At the HSE06 on r2SCAN geometries level, an O atom (bonded to 2 Ga and 2 Zn; 2.82 Å from the defect) at interstitial H (charge +1; as a hydroxyl; nearest metals Ga at 2.5 Å, Zn at 2.5 Å, Zn at 2.7 Å, Ga at 2.7 Å and Ga at 2.8 Å) in amorphous InGaZnO₄ (a-InGaZnO₄) (remark: such values missed their lab check; a learned potential made the glass; includes a lasting rearrangement of the glass) shows an oxygen-17 quadrupolar coupling C_Q of 4.44 MHz. At the r2SCAN+rVV10//rev-vdW-DF2 level, NiO(CH₂CHCH₂)* dissociation to Ni(CH₂CHCH₂)* + O* at the (111) surface of nickel (remark: this method puts whole depositions too far uphill) shows a ΔE_rxn (species adsorbed separately) of 0.45 eV. At the transition-state theory on optB88-vdW//r2SCAN+rVV10 level, the reaction Ru(chd)(CO)3 → C9H7O3Ru* + H* (by C-H scission; Ru(chd)(CO)3 = tricarbonyl(1,3-cyclohexadiene)ruthenium) at a full inhibitor layer of ethanol (bound by EtOH → C2H5O* + ½ H2; 5.7 per nm²) on pristine Ru(0001) (1.57 nm² cell, gas at 10 Pa) (remark: not checked against measurements; an unconfirmed saddle; the inhibitors move aside, over an unknown barrier; with estimated vibrations) shows a log10 of the rate constant from the adsorbed state in s⁻¹ at 250 °C of -5.9. At the rev-vdW-DF2 level, CH₃Cl_ads → CH₃_ads + Cl_ads on silicon-terminated tetragonal WSi₂(112) (remark: not checked against measurements) shows a ΔE_rxn (species adsorbed separately) of -2.46 eV. At the r2SCAN+rVV10 level, Bi adatom on a free-standing 1T-SnS₂ monolayer containing a single top-layer S vacancy (where it lands from above, in a periodic sheet of 47 atoms) shows an E_HOMO vs. vacuum level on the side with the atom of -5.99 eV and a LUMO level, with the atom-side vacuum level as zero of -5.34 eV. According to r2SCAN-D4/SMD//B3LYP-D4, the aqueous cleavage of the As-O bond of As(OH)2-OAs(OH)2 (a cluster model of the native oxide of a III-V compound of As) by HF (3 further explicit waters, etchant at 1 mol/L, direct path with no adduct) (remark: this method missed its lab check; the change with temperature is unreliable) has a log10 of the per-bond transition state theory rate in s⁻¹ at 80 °C in 1 M etchant of 2.6. According to LAK on r2SCAN geometries, an O atom (bonded to 3 In and 1 Zn at 2.02 to 2.35 Å) in a-InGaZnO (In:Ga:Zn = 2:2:1) (defect-free, quenched sample 6) (remark: such values missed their lab check; a learned potential made the glass) has an oxygen-17 quadrupolar coupling C_Q of -1.82 MHz. According to LAK on r2SCAN geometries, an O atom (bonded to 4 In; 2.63 Å from the defect) at an O vacancy holding one H (charge +1; as H on metal; the missing O was bonded to 3 In; nearest metals In at 2.1 Å, In at 2.1 Å, In at 2.1 Å, Ga at 3.5 Å and In at 3.8 Å) in a-InGaZnO (In:Ga:Zn = 3:1:1) (remark: such values missed their lab check; a learned potential made the glass) has an oxygen-17 quadrupolar coupling C_Q of -3.18 MHz. According to LAK + Boltzmann transport with a constant mean free path, monoclinic Ba₂PdP₃ [P2₁/c] (r2SCAN structure, axes a < b < c) (remark: the same calculation in r2SCAN missed its lab check; without dispersion, so weakly bound layers or chains may lie too far apart; a component's sign depends on the scattering that is assumed; so anisotropic that a polycrystal's value can lie far from the mean) has an ordinary Hall coefficient R_0 in the weak-field limit at 295 K, averaged over directions (negative for electron-like carriers) of 1.61 ×10⁻¹⁰ m³/C. At the ωB97M-V/SMD//B3LYP-D4 with no outer waters level, aqueous [Zn(NH2OH)(OH)(H2O)4]⁺ (octahedral, singlet, ligand bound by 1 amine N, protonated at O on N; ligand, in any protonation state: hydroxylamine) shows an orbital energy of the HOMO of -9.963 eV, a LUMO energy (may be a diffuse state) of 0.497 eV, a solvation energy ΔE_solv in implicit solvent of -357.1 kJ mol⁻¹ and a magnitude of the dipole moment with the center of mass as origin of 11.58 D. According to BEEF-vdW on rev-vdW-DF2 geometries, an ordered monolayer of the sulfonic acid C12H26O3S (R-SO3H → RSO3* + ½ H2, R = dodecyl) on pristine (100) face of TiN (3.74 molecules per nm², 1 per cell) (remark: not checked against measurements) has an average reaction energy per adsorbate (uncoated surface and gas as reference, negative = favourable) of -2.81 eV and a work function of the unfunctionalized surface of 3.15 eV. At the transition-state theory on rev-vdW-DF2//r2SCAN+rVV10 level, (cyclopentadienyl)tris(dimethylamido)hafnium adsorbed on a full inhibitor layer of trichloro(propyl)silane (bound by Si(nPr)Cl3 + H* → SiC3H7Cl2* + HCl; 2.6 per nm²) on a-Si₃N₄ slab terminated by NH₂ (4.3 nm⁻²) and NH (4.3 nm⁻²) (1.16 nm² cell) (remark: not checked against measurements; one patch of a glass that a learned potential made; the slab has a lower form; with estimated vibrations) shows a log10 of the rate coefficient for molecular desorption in s⁻¹ at 150 °C of 12.2. At the HISS level, F_O in amorphous In-Ga-Zn-O (In:Ga:Zn = 3:1:2) (at an O site originally bonded to Ga at 1.80 Å, In at 2.07 Å, In at 2.24 Å, Fermi level at the conduction band minimum, against ½F2 and ½O2) (remark: a learned potential made the glass; not checked against measurements; one site in one model; the ion has left its site, so it's more like an interstitial near a neutral vacancy) shows an E^f (q = -1) of -0.03 eV. According to PBEsol on HSE06 geometries, interstitial H (charge +1; 4.8 Å into the amorphous SiO2 from the interface; nearest its centre are H at 0.0 Å, O at 1.1 Å and O at 1.4 Å) in a stack of SiO₂ on (001) silicon (model 3) (remark: atoms' shifts narrowly missed their lab check; one small model of the interface) has an initial-state contribution to the defect-induced O 1s binding-energy shift of an atom 1.1 Å from the defect's center of 2.96 eV, an initial-state contribution to the defect-induced O 1s binding-energy shift of an atom 1.4 Å from the defect's center of 1.87 eV, an initial-state contribution to the defect-induced Si 2p binding-energy shift of an atom 2.3 Å from the defect's center of 1.47 eV, an initial-state contribution to the defect-induced O 1s binding-energy shift of an atom 2.4 Å from the defect's center of 1.30 eV, a defect-induced ΔE_B(Si 2p) (initial state, one atom 2.4 Å from the defect center, lower of 2 distinct values there) of 1.25 eV and a defect-induced Si 2p BE shift without final-state effects (one atom 2.4 Å from the defect center, higher signed value of the 2 site types there) of 1.39 eV. According to PBEsol on r2SCAN geometries, the model's 39 Ti atoms bonded to six N in the electrode in a stack of metal-insulator-metal stack (amorphous ZrO₂, TiN(001) electrodes) (remark: atoms' shifts narrowly missed their lab check; one small model of the interface; the stack has a lower, rebuilt form) has a mean Ti 2p XPS binding-energy shift (initial-state approximation, referenced to the mean line position inside the electrode) of -0.06 eV, a min. initial-state Ti 2p BE shift vs. the mean BE inside the electrode of -0.13 eV and a highest initial-state Ti 2p chemical shift referenced to the mean peak position inside the electrode of 0.05 eV. According to r2SCAN+rVV10, (Ca, Si)-codoped w-AlN with Ca on 16.7% and Si on 16.7% of cation sites ((0001) film at +2% biaxial strain, one quasi-random Al32Ca8Si8N48 cell, single domain) (remark: not checked against measurements) has a piezoelectric tensor component e33 of 1.48 C/m2, a piezoelectric tensor component e31 of -0.41 C/m2, a piezoelectric tensor component e15 of -0.21 C/m2 and an e31,f of -0.95 C/m2. At the HSE06 level, H interstitial (H_i) near the interface, nitrided SiO₂ on 4H-SiC polar faces (1.2 Å into the amorphous SiO2 from interface 2, the C face, (000-1), of 4H-SiC against nitrided SiO2, bonded to 1 N at charge +1, bonded to 1 C at charge -1, Fermi level at the VBM of 4H-SiC, against H2 molecules) (remark: one site in one model; not checked against measurements) shows a defect formation energy E_f for q = +1 of -1.64 eV. At the HSE06-D3(BJ)//r2SCAN+rVV10 level, the etch step *HfCl2 + *O + HF(g) + HF(g) → *HfCl2-F + *O-H + HF(g) (HF splitting its H-F bond over HfCl2 and O, with a second HF as the proton's relay) on chlorinated monoclinic HfO2(-111), with 2.3 terminal Cl and 6.9 bridging Cl per nm² (at a site where one Hf atom starts bonded to O at 1.98, O at 2.03, O at 2.06, O at 2.17, O at 2.31, Cl at 2.42, Cl at 2.73 Å, 1.31 nm² cell) (remark: not checked against measurements; includes the strain of a crowded layer) shows a coadsorption energy of the two molecules before reaction (negative = bound) of -0.69 eV, a ΔE (separated reactants → separated products) of 0.80 eV, a reaction energy from the separated reactants to the separated products, at the best site found of -1.02 eV and a reaction energy from the separated reactants to the adsorbed products, before desorption of 0.22 eV. At the r2SCAN + T-matrix and Boltzmann transport level, Cu replacing Ge in zincblende GeSi (ordered model, charge -1, no free-carrier scattering) (remark: this method missed its lab check on dopants that give free carriers; rough, as it's largely extrapolated to long waves; rough, as its electronic state depends on the k-points; the real, disordered material conducts heat much less well; sensitive to a small gap between the defect's levels) shows a k_L (300 K, defect conc. 1e21 cm⁻³) of 8.30 W/m·K. At the scalar-relativistic PBE0 level, the isolated neutral Co–Cu diatomic system (lowest electronic state found, relative to the separate atoms) (remark: not checked against measurements) shows a two-body interaction energy at 0.25 Å separation of 8293.8 eV, a two-body interaction energy at 0.3 Å separation of 5365.8 eV, a two-body interaction energy at 0.35 Å separation of 3668.0 eV, a two-body interaction energy at 0.4 Å separation of 2526.9 eV, a two-body interaction energy at 0.45 Å separation of 1725.7 eV and a two-body interaction energy at 0.5 Å separation of 1204.8 eV. At the PBEsol level, O hopping between interstitial positions in cubic BN (boron nitride) [F4̄3m] (path: the lowest for long-range travel, charge 0) (remark: not checked against measurements) shows a diffusion barrier of 2.01 eV, a volume of migration, defined as +∂E_m/∂p of 1.3 Å^3, a strain derivative of the migration barrier for biaxial strain in the (001) plane (tensile positive), minimum over orientations of -88 meV/%, a rate of change of the diffusion barrier with equibiaxial tensile strain in the (001) plane, highest value over orientations of 34 meV/%, a minimum strain derivative of the migration barrier over orientations, uniaxial stress along [110] (tensile strain positive) of -155 meV/% and a largest (most positive) strain coefficient of the migration energy among orientations, under uniaxial tension along [110] of 189 meV/%. At the r2SCAN-D4//ωB97X-D3(BJ) level, gaseous HfCl3I (name: trichloroiodohafnium) (remark: not checked against measurements) shows a VIE of 10.01 eV, an adiabatic ionisation potential (AIP) of 9.82 eV and an adiabatic electron affinity of 1.25 eV. At the r2SCAN-D4/SMD//B3LYP-D4 with 12 explicit outer waters level, the aqueous half-reaction [Ce(NH3)(H2O)8]⁴⁺ + e⁻ ⇌ [Ce(NH3)(H2O)8]³⁺ (remark: the method's mean absolute error on like measurements is 0.30 V; Ce's f orbital was held fixed, which can move it by several kJ/mol) shows a standard redox potential (vs. SHE) of 1.29 V. According to r2SCAN, Sn on Si's site in Si2N2O [Cmc21] (charge 0) has a N Bader charge (one atom, 3.6 Å from the defect center) of -2.31 e, a N Bader charge (one atom, 4.5 Å from the defect center) of -2.30 e, a Si Bader charge (one atom, 4.5 Å from the defect center) of 3.12 e and a N Bader charge (one atom, 5.0 Å from the defect center) of -2.31 e.